Simulation summary

Calculations on the Ba-Sr-Ca-In compound BaSrCa2In2 [P-3m1] with r²SCAN yield a resistivity times mean free path along worst axis of 40.8 ×10⁻¹⁶ Ω m² and a spin polarisation of current of -30 %.

Calculations on LaPdHg [P-62m] with r²SCAN yield a resistivity times mean free path along worst axis of 23.7 ×10⁻¹⁶ Ω m².

Calculations on the Sc-Ni-Rh-Ir compound ScNiRhIr [Pmmm] with r²SCAN yield a resistivity times mean free path along worst axis of 8.52 ×10⁻¹⁶ Ω m².

With r²SCAN, we obtain for the La-Cu-Sn compound LaCuSn2 [Cmcm] a resistivity times mean free path along worst axis of 53.8 ×10⁻¹⁶ Ω m².

Calculations on the scandium magnesium zirconium nitride ScMgZr2N [P4/mmm] with r²SCAN yield a resistivity times mean free path along worst axis of 17.1 ×10⁻¹⁶ Ω m².

Calculations on Ti4Zr2C3Sb3 [C2/c] with r²SCAN yield a resistivity times mean free path along worst axis of 28.9 ×10⁻¹⁶ Ω m².

With r²SCAN, we obtain for LaPdCuAs2 [I-4m2] a resistivity times mean free path along worst axis of 18.6 ×10⁻¹⁶ Ω m².

With r²SCAN, we obtain for the lanthanum zinc silicide La2Zn6Si3 [P-62m] a resistivity times mean free path along worst axis of 127 ×10⁻¹⁶ Ω m².

With r2SCAN+rVV10, we obtain for Ag2InSe2S [Cc] a resistivity times mean free path along worst axis of 40.5 ×10⁻¹⁶ Ω m².

Calculations on Ir3Te8 [R-3] with r2SCAN+rVV10 yield a resistivity times mean free path along worst axis of 69.2 ×10⁻¹⁶ Ω m².

Calculations on the silver telluride Ag3Te [I4/mmm] with r²SCAN yield a resistivity times mean free path along worst axis of 43.1 ×10⁻¹⁶ Ω m².

With r²SCAN, we obtain for the nickel aluminum antimonide Ni6AlSb [P4/mmm] a resistivity times mean free path along worst axis of 49.4 ×10⁻¹⁶ Ω m².

With r2SCAN+rVV10, we obtain for InY4AsTe2 [P2/m] a resistivity times mean free path along worst axis of 52.1 ×10⁻¹⁶ Ω m².

Calculations on the yttrium germanide Y3Ge4 [Cmcm] with r²SCAN yield a resistivity times mean free path along worst axis of 38.7 ×10⁻¹⁶ Ω m².

With r²SCAN, we obtain for the Sr-Au-In compound Sr3Au4In7 [C2/m] a resistivity times mean free path along worst axis of 34.5 ×10⁻¹⁶ Ω m².

Calculations on the barium strontium silicide BaSrSi2 [Pmc21] with r²SCAN yield a resistivity times mean free path along worst axis of 129 ×10⁻¹⁶ Ω m².

Calculations on the Ba-Pt-Au compound Ba8PtAu2 [C2/m] with r²SCAN yield a resistivity times mean free path along worst axis of 51.6 ×10⁻¹⁶ Ω m².

Calculations on Zr2NaAsTe2 [R-3m] with r2SCAN+rVV10 yield a resistivity times mean free path along worst axis of 320 ×10⁻¹⁶ Ω m².

With r2SCAN+rVV10, we obtain for Ag2Hg2I3 [C2/m] a resistivity times mean free path along worst axis of 445 ×10⁻¹⁶ Ω m².

Calculations on the zirconium rhodium zinc boride Zr2Rh5ZnB2 [P4/mbm] with r²SCAN yield a resistivity times mean free path along worst axis of 136 ×10⁻¹⁶ Ω m².

Calculations on the Sr-Y-In compound SrY5In6 [Immm] with r²SCAN yield a resistivity times mean free path along worst axis of 24.5 ×10⁻¹⁶ Ω m².

Calculations on the Ca-Pt-Sn compound Ca4PtSn3 [Pmm2] with r²SCAN yield a resistivity times mean free path along worst axis of 76.7 ×10⁻¹⁶ Ω m².

With r²SCAN, we obtain for the scandium titanium antimonide ScTi3Sb2 [I4mm] a resistivity times mean free path along worst axis of 31.3 ×10⁻¹⁶ Ω m² and a spin polarisation of current of 53 %.

With r²SCAN, we obtain for Nb2Hf4C3S3 [C2/c] a resistivity times mean free path along worst axis of 38.2 ×10⁻¹⁶ Ω m².

Calculations on the vanadium tungsten silicide V2WSi2 [P4/mbm] with r²SCAN yield a resistivity times mean free path along worst axis of 18.7 ×10⁻¹⁶ Ω m².

With r²SCAN, we obtain for Hf2ZrNb [P4/mmm] a resistivity times mean free path along worst axis of 10.5 ×10⁻¹⁶ Ω m².

With r²SCAN, we obtain for La8Ir5Ag [I-4] a resistivity times mean free path along worst axis of 85.6 ×10⁻¹⁶ Ω m².

With r2SCAN+rVV10, we obtain for the barium yttrium telluride Ba3YTe4 [P2/c] a resistivity times mean free path along worst axis of 44.1 ×10⁻¹⁶ Ω m².

Calculations on V5B2S [I4/mcm] with r²SCAN yield a resistivity times mean free path along worst axis of 12.6 ×10⁻¹⁶ Ω m².

Calculations on the manganese palladium arsenide MnPd7As2 [I4/mmm] with r²SCAN yield a resistivity times mean free path along worst axis of 17.5 ×10⁻¹⁶ Ω m² and a spin polarisation of current of 20 %.

With r²SCAN, we obtain for Pd3GeAs [Pmc21] a resistivity times mean free path along worst axis of 28.6 ×10⁻¹⁶ Ω m².

Calculations on Sc3RuGaAl2Ge2 [Amm2] with r²SCAN yield a resistivity times mean free path along worst axis of 58.4 ×10⁻¹⁶ Ω m².